Calculated properties

Within HSE06 hybrid DFT, Zn2TiZrSi4 [P4mm, tetragonal] is found to have a calculated bandgap of 0.0 eV.

Within WC, HfMgN2 [I4_1/amd, tetragonal] (uniaxial [100] strain of +2.4%) is found to have a calculated bandgap of 0.6 eV.

Al4MgSr [P6/mmm, hexagonal] (uniaxial [11-20] strain of -1%) was studied in HISS, where its calculated bandgap equals 0.0 eV.

SnGe5N8 [Pm, monoclinic] was studied in HSE06 hybrid DFT, where its calculated bandgap equals 3.1 eV.